crystal & case & theory & remark & initial-state ΔBE(Ga 1s) vs. the Ga mean in the defect-free film [eV] & defect-induced initial-state shift in the Ga 1s binding energy of the same atom [eV] \\
\hline
In-Ga-O in the amorphous phase (In:Ga at. ratio 1:5) & Ga atom (bonded to 4 O; 2.90 Å from the defect) at an O vacancy (charge +2; the missing O was bonded to 1 In and 2 Ga; nearest metals Ga at 2.2 Å, In at 2.3 Å, Ga at 2.7 Å, Ga at 2.9 Å and Ga at 3.3 Å) & r²SCAN & not checked against measurements; a learned potential made the glass; without the cell's charged background, about 0.2 eV higher per unit of positive charge; with the core hole its sign may differ & 0.05 & 0.27 \\